Calculated properties

We ran DFT (LDA) on monoclinic ZrSiN2O in Cc and found that its calculated density is 3.592 g/cm^3, its mean nearest-neighbour distance is 1.723 Å, its length of lattice vector a is 10.09 Å, its unit-cell parameter c is 5.317 Å, its β (conventional cell) is 91.22 ° and its avg. NN distance at the Zr site (4 neighbors) is 2.061 Å.
We ran DFT-r2SCAN on monoclinic GeS2O6 in P21/c and found that its calculated density is 3.297 g/cm^3, its mean nearest-neighbour distance is 1.586 Å, its length of lattice vector a is 4.907 Å, its lattice parameter b is 6.643 Å, its unit-cell parameter c is 8.663 Å and its β (conventional cell) is 123.9 °.
When rhombohedral Cd4Mg3SeTe6 in R3m is calculated with DFT-PBE, the calculated density is 4.688 g/cm^3, the mean nearest-neighbour distance is 2.801 Å, the length of lattice vector a is 4.612 Å, the unit-cell parameter c is 78.89 Å and the avg. NN distance at the Mg site (4 neighbors) is 2.817 Å.
When orthorhombic InAl3As4 in Amm2 is calculated with DFT-PBEsol, the calculated density is 4.261 g/cm^3, the mean nearest-neighbour distance is 2.477 Å, the length of lattice vector a is 4.090 Å, the lattice parameter b is 8.177 Å, the unit-cell parameter c is 11.55 Å and the avg. NN distance at the In site (4 neighbors) is 2.589 Å.
We ran DFT-PBEsol on orthorhombic ZrPb in Pnma and found that its calculated density is 10.45 g/cm^3, its mean nearest-neighbour distance is 2.928 Å, its length of lattice vector a is 7.485 Å, its lattice parameter b is 4.447 Å, its unit-cell parameter c is 5.698 Å and its avg. NN distance at the Pb site (9 neighbors) is 3.067 Å.
We ran DFT-PBEsol on orthorhombic Mn3Co3Al2N2 in Pmmm and found that its calculated density is 6.981 g/cm^3, its mean nearest-neighbour distance is 1.992 Å, its length of lattice vector a is 3.689 Å, its lattice parameter b is 3.700 Å, its unit-cell parameter c is 7.383 Å and its avg. NN distance at the Al site (12 neighbors) is 2.612 Å.
When rhombohedral graphite (carbon) (relaxed from C2/m) is calculated with rev-vdW-DF2, the calculated density is 2.292 g/cm^3, the mean nearest-neighbour distance is 1.423 Å, the length of lattice vector a is 2.465 Å, the unit-cell parameter c is 9.922 Å and the shortest interatomic distance involving C is 1.423 Å. Experimentally, C (R-3m) has a = 2.46 Å (3R graphite). Experimentally, C (phase not stated) has a density of 2.25 g/cm³.
We ran DFT-PBE on tetragonal SnCoPF in P4/mmm and found that its calculated density is 5.347 g/cm^3, its mean nearest-neighbour distance is 2.284 Å, its length of lattice vector a is 3.934 Å, its unit-cell parameter c is 4.567 Å and its avg. NN distance at the Co site (2 neighbors) is 2.284 Å.
When purple plague (AuAl2) in Fm-3m (-1.5% uniaxial strain along [001]) is calculated with DFT-PBEsol, the calculated density is 7.742 g/cm^3, the mean nearest-neighbour distance is 2.595 Å, the minimum first-shell coordination distance d_min of Au is 2.595 Å, the first-shell Au bond distance (max.) is 2.595 Å and the average transverse strain is 0.583 %. In experiments on unstrained AuAl2 (fcc, Fm-3m), the density is 7.71 g/cm³ (X-ray density from lattice constant).
We ran PBE+D3(BJ) on tetragonal SnCuO2 in P4/nmm and found that its calculated density is 6.177 g/cm^3, its mean nearest-neighbour distance is 2.024 Å, its length of lattice vector a is 3.826 Å, its unit-cell parameter c is 7.868 Å and its avg. NN distance at the Cu site (4 neighbors) is 1.953 Å.
When rhombohedral In4GaN5 in R-3m is calculated with DFT-PBE, the calculated density is 8.016 g/cm^3, the mean nearest-neighbour distance is 2.301 Å, the length of lattice vector a is 3.272 Å, the unit-cell parameter c is 40.16 Å and the avg. NN distance at the In site (6 neighbors) is 2.340 Å.
When CaLaNi2O6 in Fm-3m is calculated with DFT-PBEsol, the calculated density is 6.216 g/cm^3, the mean nearest-neighbour distance is 2.026 Å, the length of lattice vector a is 7.485 Å and the avg. NN distance at the Ni site (6 neighbors) is 1.871 Å.
When tetragonal hydrogen chloride in I4mm is calculated with r2SCAN+D3(BJ), the calculated density is 1.583 g/cm^3, the mean nearest-neighbour distance is 1.283 Å, the minimum first-shell coordination distance d_min of Cl is 1.283 Å and the first-shell Cl bond distance (max.) is 1.283 Å. Measurements on HCl (cubic, Fm-3m) find a density of 1.469 g/cm³ (107 K).
We ran DFT-r2SCAN on alpha-cristobalite silica in P41212 and found that its calculated density is 2.312 g/cm^3, its mean nearest-neighbour distance is 1.612 Å, its unit-cell parameter c is 6.932 Å and its shortest interatomic distance involving Si is 1.612 Å. Measurements on SiO2 (P41212) find a density of 2.3 g/cm³ (cristobalite, tetragonal) and a = 4.97, c = 6.92 Å (α cristobalite).
We ran DFT-PBE on tetragonal HfWN2 in P4/mmm and found that its calculated density is 14.81 g/cm^3, its mean nearest-neighbour distance is 2.219 Å, its length of lattice vector a is 3.139 Å, its unit-cell parameter c is 4.444 Å and its avg. NN distance at the Hf site (6 neighbors) is 2.220 Å.
When orthorhombic Cu6AlBi in Pmm2 is calculated with DFT-r2SCAN, the calculated density is 9.130 g/cm^3, the mean nearest-neighbour distance is 2.543 Å, the length of lattice vector a is 4.175 Å, the lattice parameter b is 5.800 Å, the unit-cell parameter c is 4.636 Å and the avg. NN distance at the Al site (12 neighbors) is 2.644 Å.
When trigonal As2ScB3N6 in P3m1 is calculated with PBE+D3(BJ), the calculated density is 3.825 g/cm^3, the mean nearest-neighbour distance is 1.752 Å, the length of lattice vector a is 2.701 Å, the unit-cell parameter c is 21.39 Å and the avg. NN distance at the Sc site (3 neighbors) is 1.972 Å.
When orthorhombic BaAl2HfO6 in Imm2 is calculated with DFT-PBE, the calculated density is 6.855 g/cm^3, the mean nearest-neighbour distance is 2.005 Å, the length of lattice vector a is 5.537 Å, the lattice parameter b is 7.605 Å, the unit-cell parameter c is 5.359 Å and the avg. NN distance at the Ba site (5 neighbors) is 2.595 Å.
When orthorhombic Mn2Co3Pt3 in Pmm2 is calculated with DFT-PBEsol, the calculated density is 14.34 g/cm^3, the mean nearest-neighbour distance is 2.501 Å, the length of lattice vector a is 3.626 Å, the lattice parameter b is 5.277 Å, the unit-cell parameter c is 5.277 Å and the avg. NN distance at the Pt site (12 neighbors) is 2.644 Å.
We ran DFT-PBE on monoclinic GaInAs2 in C2/m and found that its calculated density is 6.411 g/cm^3, its mean nearest-neighbour distance is 2.742 Å, its length of lattice vector a is 6.851 Å, its lattice parameter b is 3.918 Å, its unit-cell parameter c is 6.831 Å and its β (conventional cell) is 109.1 °.
When cubic scandium nitride (uniaxial strain ε = +2.4% along [110]) is calculated with DFT-PBEsol, the calculated density is 4.335 g/cm^3, the mean nearest-neighbour distance is 2.221 Å, the minimum first-shell coordination distance d_min of N is 2.221 Å, the first-shell N bond distance (max.) is 2.256 Å and the average transverse strain is -0.438 %. Experimentally, unstrained ScN (Fm-3m) has a density of 4.2 g/cm³.
We ran DFT-PBEsol on rhombohedral NiMn in R-3m (remark: doubtful) and found that its calculated density is 9.166 g/cm^3, its mean nearest-neighbour distance is 2.423 Å, its length of lattice vector a is 2.423 Å, its unit-cell parameter c is 12.15 Å and its avg. NN distance at the Mn site (12 neighbors) is 2.442 Å.
When cubic Ag2CoPb in Fm-3m is calculated with DFT-PBE (remark: not the ground state), the calculated density is 10.58 g/cm^3, the mean nearest-neighbour distance is 2.907 Å, the length of lattice vector a is 6.713 Å and the avg. NN distance at the Pb site (8 neighbors) is 2.907 Å.
When trigonal Mg2HgSeTe2 in P3m1 is calculated with DFT-PBEsol, the calculated density is 5.137 g/cm^3, the mean nearest-neighbour distance is 2.712 Å, the length of lattice vector a is 4.470 Å, the unit-cell parameter c is 10.90 Å and the avg. NN distance at the Mg site (4 neighbors) is 2.729 Å.